First-principles data

| Crystal | Symmetry | System | Functional | Result |
|---|---|---|---|---|
| V$_3$Zn$_2$N | P4$_1$32 | - | PBEsol | computed electronic band gap 0.00 eV |
| Cs$_5$CuBi$_2$ | R$\bar{3}$m | neutral Cs vacancy ($\mathrm{V_{Cs}}$) (14-fold site), 32 atoms per supercell, pure elements as reference | PBEsol | defect formation enthalpy ΔH$_f$ 0.60 eV |